According to rev-vdW-DF2, the band of the Hf-O stretch of OH bonded to Hf (the higher in wavenumber of 2 such; one mode per cell) at the reacting site after the step O-H* + O-Hf(OH)3* → (O)2Hf(OH)2* + H2O (earlier: HfCl4 binds at O-H and loses Cl as HCl, then H2O replaces the grafted group's Cl with OH, releasing HCl (three times)) on amorphous SiO2 surface model (OH coverage = 4.1 nm⁻²) (computational cell 1.5 nm² in area) (remark: one small patch, and a learned potential made the glass; the product may have lower forms) has a mean length of the stretching bonds of 1.914 Å.

At the r2SCAN+rVV10 level, the band of the antisymmetric C-H stretch of CH3 bonded to N (2 modes per cell) at the reacting site after the step SiMe3(NMe2) → SiMe3* + NMe2* on bare Cu(111) (0.9 nm² cell) (remark: the product may have lower forms) shows a mean length of the stretching bonds of 1.100 Å and a Cartesian force constant between the bond's two atoms (along the bond) of 27.7 eV/Å².

At the rev-vdW-DF2 level, the band of the Si-Cl stretch of Cl bonded to Si (2 modes per cell) at the reacting site after the step SiH2Cl2(g) → SiH2Cl* + Cl* (at two bonded surface atoms (bare Si and bare Ge)) on otherwise H-terminated Si(110) (computational cell 1.3 nm² in area) (remark: the product may have lower forms) shows a mean length of the stretching bonds of 2.090 Å.

According to r2SCAN+rVV10, the band of the O-H stretch of OH bonded to Ga and In (one mode per cell) at the reacting site before the step O-H* + Si(OEt)4 → O-Si(OEt)3* + EtOH on amorphous InGaZnO4 surface model (OH coverage = 6.9 nm⁻²) (computational cell 1.2 nm² in area) (remark: one small patch, and a learned potential made the glass) has a mean length of the stretching bonds of 0.965 Å and a Cartesian force constant between the bond's two atoms (along the bond) of 48.9 eV/Å².

At the HSE06-D3(BJ) level, the band of the antisymmetric C-H stretch of CH3 bonded to N (mixed with the C-H stretch of CH3 bonded to N; the 3rd highest in wavenumber of 3 such; 2 modes per cell) at the reacting site after the step Hf(NMe2)4 → Hf(NMe2)3* + NMe2* on bare AlN(10-10) (0.9 nm² cell) (remark: the product may have lower forms) shows a mean length of the stretching bonds of 1.102 Å.

At the GGA-PBEsol level, the band of the Hf-O stretch of OH bonded to Hf (one mode per cell) at the reacting site before the step O-H* + MoOCl4 → O-MoOCl3* + HCl on hydroxylated monoclinic HfO2(-111), with 2.3 terminal OH and 2.3 bridging OH per nm² (1.3 nm² cell) (remark: other bonds also changed, which the equation doesn't show) shows a mean length of the stretching bonds of 2.049 Å.

At the r2SCAN+rVV10 level, the band of the Al-O stretch of OH bonded to two Al (4 modes per cell) at the reacting site after the step O-H* + MoOCl4 → O-MoOCl3* + HCl on α-Al2O3(0001) (hydroxylated, bridging OH: 15.3 nm⁻²) (computational cell 1.4 nm² in area) (remark: the product may have lower forms) shows a mean length of the stretching bonds of 1.798 Å and a Cartesian force constant between the bond's two atoms (along the bond) of 12.0 eV/Å².

According to GGA-PBEsol, the band of the Ge-S stretch of S bonded to Ge and Mo (one mode per cell) at the reacting site after the step S-H* + MoO2Cl2 → S-MoO2Cl* + HCl on Ge(100)-(2×1), with one SH and one H on each dimer, and every SH on the same side of the row (1.3 nm² cell) (remark: the product may have lower forms) has a mean length of the stretching bonds of 2.302 Å.